| Crystal | Case | Method | Remark | Result |
|---|---|---|---|---|
| α-cristobalite SiO2(101) with 4.9 single silanols per nm² | reaction O-Zr(MeCp)2(OMe)* + H2O → O-Zr(MeCp)2(OH)* + MeOH (co-reactant's ligand exchange; following O-H* + Zr(MeCp)2Me(OMe) → O-Zr(MeCp)2(OMe)* + CH4; the grafted Zr is bonded to one O of the surface), 1.63 nm² cell | HSE06-D3(BJ)//r2SCAN+rVV10 | r2SCAN+rVV10 missed its lab check on barriers; a higher saddle may lie on the way | activation barrier (from the adsorbed state) 0.87 eV; transition-state energy (relative to the separated reactants) 0.38 eV; reverse barrier (from the adsorbed products) 0.85 eV |
| H/Ge(001)-(2×1), H-covered everywhere but the reaction site | reaction AlCl3(g) → AlCl2* + Cl* (dissociative adsorption) at the two atoms of one dimer (bare Ge and bare Ge), 2.56 nm² slab cell | RPBE//r2SCAN+rVV10 | r2SCAN+rVV10 missed its lab check on barriers; no saddle was found | activation barrier (from the adsorbed state) 0.36 eV |